DFT results

crystal & symmetry & method & formation energy from the elements [eV per atom] \\
\hline
Sc2Ga2As3N & I4/mmm & r²SCAN & -0.74 \\